Computed values

r2SCAN-D4//ωB97X-D3(BJ) run on gas-phase dissociative ionization e⁻ + SiH3(NHMe) → SiH3 + NHMe⁺ (rearranged) + 2 e⁻ (remark: not checked against measurements) finished: Eth (thermochemical, 0 K) = 9.92 eV
LAK with a full core hole on r2SCAN geometries run on a-In2O3, O atom (neighbours In at 2.05 Å (which has 4 O), In at 2.12 Å (6 O), In at 2.20 Å (5 O); 2.12 Å from the defect) at an O vacancy (charge +2; the missing O was bonded to 4 In; nearest metals In at 2.2 Å, In at 2.5 Å, In at 2.9 Å, In at 3.0 Å and In at 3.6 Å) (remark: such values missed their lab check; a learned potential made the glass) finished: oxygen K-edge absorption threshold shift ΔE relative to the same atom in the absence of the defect = -0.31 eV, O K-edge NEXAFS centroid shift referenced to the same atom without the defect = -0.41 eV
r2SCAN-D4//ωB97X-D3(BJ) run on the gas-phase dissociative ionization e⁻ + RuHCl2 → RuHCl⁺ + Cl + 2 e⁻ (remark: not checked against measurements) finished: Eth (thermochemical, 0 K) = 12.45 eV
r2SCAN molecular dynamics run on (0001) plane of graphite, one impact of a neutral 14 eV Ar atom, incident at 60° from the normal, on a line that passes 1.74 Å from C at the top and 1.03 Å from C at the top, slab at 0 K, depths below the host's highest atom, negative above it (remark: one trajectory, not a mean) finished: projectile nearest-neighbour distance after 43.7 fs = 2.24 Å, projectile nearest-neighbour distance after 51.1 fs = 2.22 Å, projectile nearest-neighbour distance after 70.3 fs = 2.67 Å, projectile nearest-neighbour distance after 89.6 fs = 2.87 Å, projectile nearest-neighbour distance after 108.9 fs = 3.29 Å, projectile nearest-neighbour distance after 128.1 fs = 3.70 Å
DD-r2SCAN run on Si2N2O (space group Cmc21, orthorhombic), Al_Si center, in its lowest form at each charge (remark: the supercell may bias an open shell's anisotropy; not checked against measurements) finished: strain derivative of the formation energy in charge state 0 under tensile biaxial strain in the (001) plane = -93 meV/%, slope of defect formation energy vs. axial tensile strain, uniaxial stress in the [100] direction, q = 0 = -46 meV/%
PBE0-D3(BJ)/SMD//B3LYP-D4 with 12 explicit outer waters run on aqueous-phase deprotonation step [ZnCl2(H2O)2] → [ZnCl2(OH)(H2O)]⁻ + H⁺ (remark: the same calculation in ωB97M-V/SMD missed its lab check; the method's mean absolute error on like measurements is 2.2 log units) finished: acid dissociation exponent at 25 °C = 7.9
HSE06 run on InGaZnO4 (space group P2/m, monoclinic), N_O-V_Zn, Ga and Zn ordered in rows, charge -2, spin 1/2, on the O site with 2 Ga and 2 Zn at a mean 2.03 Å, about Cs symmetry, nucleus: In with 6 O at 2.14 to 2.23 Å, 3.1 Å from the atom with the most spin finished: NQCC of ¹¹⁵In = 155 MHz, asymmetry parameter of the electric-field-gradient (EFG) tensor = 0.79, net spin within the atom's Voronoi cell = 0.000 electrons, s-projected spin magnetization within the atom's PAW sphere = -0.002 electrons, p-orbital spin population in the atom's PAW sphere = -0.002 electrons
PBEsol ΔSCF on r2SCAN+rVV10 geometries run on hydroxyl-terminated α-Al2O3(0001) at a bridging OH coverage of 15.3 nm⁻², C atom (in C4H12NSi; bonded to N and 3 C) of the adsorbed product of the step O-H* + SiH2(NHtBu)2 → O-SiH2(NHtBu)* + tBuNH2, coverage 0.73 per nm² (remark: not checked against measurements; the product may have lower forms) finished: core-level C 1s binding-energy shift (relative to C bonded to N and 3 C in gaseous SiH2(NHtBu)2) = -0.73 eV